Computed values

Task: estimate the PBEsol result for ordered Hf0.25Ti0.75O2 [C2/m] (ε_biax = +2% in the (100) plane).
Answer: lattice constant a 9.047 Å, lattice constant b 6.165 Å, lattice constant c 4.760 Å, density 5.630 g/cm³, mean distance to the nearest neighbour 1.979 Å and shortest distance from Hf to its first shell of neighbours 2.075 Å

Q: What does PBE give for In2AsSb [P-4m2]?
A: The volume is 33.0 Å³/atom.

Q: What does PW91 give for Ga2PAs [P-4m2] (+1% biaxial strain in the (100) plane)?
A: The calculated band gap is 0.53 eV.
As measured, unstrained GaP0.5As0.5 (alloy, F-43m) has a band gap of 2.05 eV.

Task: estimate the PBE result for Pt2NCl [P42].
Answer: density of states within about 0.4 eV of the Fermi level 0.614 states/eV per atom

Q: What does MACE-MPA-0 (machine-learned potential) give for ordered NbAs0.5P0.5 [Imm2] (ε_biax = -0.8% in the (001) plane)?
A: The energy relative to the unstrained cell is 2.403 meV/atom and the mean in-plane stress, positive in tension is -2.957 GPa.

Q: What does PBE give for Mo4AlSe8 [F-43m] (F-43m starting geometry)?
A: The volume is 20.9 Å³/atom.

Q: What does PBE give for CrTaSe4 [Cmmm]?
A: The net moment is 0.46 μB/atom.

Task: estimate the LDA result for MgCdNF [P3m1] (at a pressure of 3 GPa) (remark: doubtful; without LO-TO splitting).
Answer: top optical phonon 580 cm-1

Task: estimate the r2SCAN result for Ni3CuAl2 [P-6m2].
Answer: energy of formation -0.39 eV/atom

Q: What does GLLB-SC give for a sheet of InGaS2?
A: The calculated smallest direct gap is 3.130 eV.

Task: estimate the r2SCAN result for Sr2HfTiO6 [Pmm2] (-3% biaxial strain in the (001) plane).
Answer: lattice constant a 3.905 Å, lattice constant b 7.731 Å, lattice constant c 4.205 Å, density 6.509 g/cm³, mean distance to the nearest neighbour 2.058 Å and shortest distance from Sr to its first shell of neighbours 2.630 Å

Q: What does PET-OMat-S (machine-learned potential) give for PtCd3Se3Te [P4/mmm]?
A: The volume is 23.3 Å³/atom.